{"compound": "SnZn2O3", "space_group": "Cm", "method": "DFT (PBEsol)", "density [g/cm³]": 5.646, "mean distance to the nearest neighbour [Å]": 1.962, "lattice constant a [Å]": 19.47, "lattice constant b [Å]": 3.300, "lattice constant c [Å]": 5.464, "β of the conventional cell [°]": 94.47}